Calculated properties

| compound | method | remark | E_a from the adsorbed reactant [eV] | E_TS relative to the gas-phase reactant [eV] |
|---|---|---|---|---|
| the reaction CH3C(CH2)OH* → CH3C(CH)OH* + H* on Ni(111) | r2SCAN+rVV10//rev-vdW-DF2 | the same calculation in rev-vdW-DF2 missed its lab check | 0.41 | -0.87 |